Mn2CoGe (Imm2) by DFT-r2SCAN => plasma frequency ωp 2.40 eV, rms band velocity at the Fermi level 2.17 ×10⁵ m/s, electrical resistivity times electron MFP 21.2 ×10⁻¹⁶ Ω m², smallest intraband plasma frequency 1.22 eV, max. plasma freq. 3.21 eV, ρλ along the most favorable axis 12.7 ×10⁻¹⁶ Ω m²
La6RhAg5 (Cmmm) by DFT-r2SCAN => plasma frequency ωp 3.64 eV, rms band velocity at the Fermi level 3.88 ×10⁵ m/s, electrical resistivity times electron MFP 15.5 ×10⁻¹⁶ Ω m², smallest intraband plasma frequency 3.23 eV, max. plasma freq. 4.02 eV, ρλ along the most favorable axis 12.8 ×10⁻¹⁶ Ω m²
CaMgAg4Zn2 (R-3m) by DFT-r2SCAN => plasma frequency ωp 6.79 eV, rms band velocity at the Fermi level 10.4 ×10⁵ m/s, electrical resistivity times electron MFP 11.6 ×10⁻¹⁶ Ω m², smallest intraband plasma frequency 5.89 eV, max. plasma freq. 7.20 eV, ρλ along the most favorable axis 10.4 ×10⁻¹⁶ Ω m²
Sc6SiAs2Se3 (C2/m) by DFT-r2SCAN => plasma frequency ωp 3.99 eV, rms band velocity at the Fermi level 6.27 ×10⁵ m/s, electrical resistivity times electron MFP 20.0 ×10⁻¹⁶ Ω m², smallest intraband plasma frequency 3.71 eV, max. plasma freq. 4.15 eV, ρλ along the most favorable axis 18.7 ×10⁻¹⁶ Ω m²